Simulation summary

When a complex of Y at the Hf position and the H interstitial (Y_Hf–H_i) in hafnium orthosilicate (HfSiO4) in I4_1/amd (charge -1, spin 1/2, about C1 symmetry, nucleus: Hf with 8 O at 2.09 to 2.33 Å, 4.07 Å from the atom with the most spin) is calculated with HSE06 (remark: this charge is never the stable one), the ∫(ρ↑ − ρ↓) dV over the atom's Voronoi cell is 0.010 electrons, the Ns↑ − Ns↓ in the atom's PAW sphere is 0.001 electrons, the integrated p spin density inside the atomic PAW sphere is 0.001 electrons and the Nd↑ − Nd↓ in the atom's PAW sphere is 0.010 electrons.